bare Cu(111), NH3 adsorbed on a full inhibitor layer of acetic acid (bound by AcOH → C2H3O2* + ½ H2; 6.7 per nm²), 1.48 nm² cell | transition-state theory on r²SCAN+rVV10 (remark: this method missed its lab check on layers' densities and losses; includes a rearrangement of the surface) | log10 of the rate coefficient for molecular desorption in s⁻¹ at 150 °C 12.4
gallium mononitride, gallium–nitrogen divacancy, charge +1, spin 1/2, about C1 symmetry, nucleus: Ga with 4 N at 1.93 to 1.95 Å, 1.93 Å from the atom with the most spin | r²SCAN on HSE06 geometries | ⁶⁹Ga quadrupole coupling constant 7.54 MHz | net unpaired spin inside the atomic Voronoi polyhedron -0.003 electrons